NbPtS<sub>4</sub>, sheet, +4.8% biaxial strain in its plane
functional: PET-OMat-S (machine-learned potential)
E<sub>strain</sub>: 32.40 meV atom⁻¹
average in-plane stress (tensile positive): 2.926 N/m

CoSe [P6<sub>3</sub>/mmc], +1.5% uniaxial strain along [0001], other dimensions held
functional: CHGNet 0.3.0 (machine-learned potential)
remark: doubtful: it relaxed to a cell whose proportions differ from the given one's by over 8%
E<sub>strain</sub>: 1.943 meV atom⁻¹
applied uniaxial stress (σ > 0 for tension): 1.842 GPa

In<sub>7</sub>P<sub>5</sub>As<sub>2</sub> [R3m], +0.5% biaxial strain in the (0001) plane
functional: SevenNet-0 (machine-learned potential)
E<sub>strain</sub>: 0.463 meV atom⁻¹
average in-plane normal stress (+ tensile, − compressive): 0.536 GPa

2H-WSe<sub>2</sub> [P6<sub>3</sub>/mmc], +2% biaxial strain in the (0001) plane
functional: GFN1-xTB (tight binding)
E<sub>strain</sub>: 9.137 meV atom⁻¹
average in-plane normal stress (+ tensile, − compressive): 3.754 GPa

CdZn<sub>2</sub>SSe<sub>2</sub> [Cm], +1% uniaxial strain along [100], other dimensions held
functional: PBE
E<sub>strain</sub>: 0.645 meV atom⁻¹
applied uniaxial stress (σ > 0 for tension): 0.990 GPa

KMgAs [P4/nmm], +1.5% biaxial strain in the (100) plane
functional: PET-OMAD-S (machine-learned potential)
E<sub>strain</sub>: 2.234 meV atom⁻¹
average in-plane normal stress (+ tensile, − compressive): 0.872 GPa

ScHf<sub>2</sub>Nb [Pmm2], -1% biaxial strain in the (001) plane
functional: SevenNet-0 (machine-learned potential)
remark: doubtful: it relaxed to a cell whose proportions differ from the given one's by over 8%
E<sub>strain</sub>: 0.864 meV atom⁻¹
average in-plane normal stress (+ tensile, − compressive): -0.605 GPa

KMoS2 [P-1], +2% uniaxial strain along [100]
functional: SevenNet-l3i5 (machine-learned potential)
remark: doubtful
E<sub>strain</sub>: 1.564 meV atom⁻¹
applied uniaxial stress (σ > 0 for tension): 0.876 GPa

CsRbPb<sub>2</sub>Sn<sub>2</sub>O<sub>7</sub> [P3], +3% uniaxial strain along [1-100]
functional: PET-MAD-S 1.6 (machine-learned potential)
E<sub>strain</sub>: 3.019 meV atom⁻¹
applied uniaxial stress (σ > 0 for tension): 1.676 GPa

Fe3SnSi [R3m], +2% biaxial strain in the (0001) plane, other dimensions held
functional: PET-OMat-S (machine-learned potential)
E<sub>strain</sub>: 10.39 meV atom⁻¹
average in-plane normal stress (+ tensile, − compressive): 5.438 GPa

CuAlTi<sub>2</sub>O<sub>6</sub> [R3], -1.5% biaxial strain in the (0001) plane
functional: PBEsol
E<sub>strain</sub>: 6.043 meV atom⁻¹
average in-plane normal stress (+ tensile, − compressive): -6.703 GPa

Bi<sub>4</sub>Sb<sub>2</sub>Te<sub>5</sub>Se [P3m1], +3% biaxial strain in the (0001) plane, other dimensions held
functional: SevenNet-0+D3(BJ) (machine-learned potential)
E<sub>strain</sub>: 14.81 meV atom⁻¹
average in-plane normal stress (+ tensile, − compressive): 2.190 GPa